KNaV2O6 (C2/c) / r2SCAN meta-GGA / incompressibility: 39 GPa
Te1 Y2 Zn2 (P-6m2) / r2SCAN meta-GGA / incompressibility: 68 GPa
Au2 Y1 Zn2 (I4/mmm) / r2SCAN meta-GGA / incompressibility: 104 GPa
Ga2 Mg1 Pt2 (Pmmn) / r2SCAN meta-GGA / incompressibility: 134 GPa
La1 Ni10 Zr1 (Pmmm) / r2SCAN meta-GGA / incompressibility: 168 GPa
C3 Ta2 Ti2 (C2/m) / r2SCAN meta-GGA / incompressibility: 235 GPa
Ba2 Fe1 O6 Pt1 (Fm-3m) / r²SCAN+U / incompressibility: 163 GPa
Mg1 O4 Se1 (Cmcm) / r2SCAN meta-GGA / incompressibility: 68 GPa
Cl4 Pa1 (I4_1/amd) / r²SCAN+rVV10 / incompressibility: 41 GPa
Mo1 Ru1 Ti2 (P4/mmm) / r2SCAN meta-GGA / incompressibility: 204 GPa
Ir2 Mg2 Si3 (C2/m) / r2SCAN meta-GGA / incompressibility: 144 GPa
Ge1 In1 Pt1 (P4/nmm) / r2SCAN meta-GGA / incompressibility: 116 GPa
B2 F8 V1 (C2/c) / r²SCAN+U / incompressibility: 14 GPa
ζ-Cu10Sn3 (P6_3/m) / r2SCAN meta-GGA / incompressibility: 129 GPa
Heusler Ni2MnGe (Fm-3m) / r2SCAN meta-GGA / incompressibility: 174 GPa
NbGe2 (P6222) / r2SCAN meta-GGA / incompressibility: 155 GPa
Fe1 Nd1 Si1 (P4/nmm) / r2SCAN meta-GGA / incompressibility: 78 GPa
Ag3 F7 Mn1 (Cm) / r²SCAN+U / incompressibility: 57 GPa
Ga6 La2 Mn1 (Fm-3m) / r2SCAN meta-GGA / incompressibility: 70 GPa
Au1 Ga5 Te8 (C2) / r²SCAN+rVV10 / incompressibility: 37 GPa
Au6 Cu1 Mg5 (Immm) / r2SCAN meta-GGA / incompressibility: 99 GPa
Mn5Ga (Cmmm) / r2SCAN meta-GGA / incompressibility: 83 GPa
Ca1 Ir1 Si3 (I4mm) / r2SCAN meta-GGA / incompressibility: 119 GPa
Au2 Cu1 Zn4 (R-3m) / r2SCAN meta-GGA / incompressibility: 115 GPa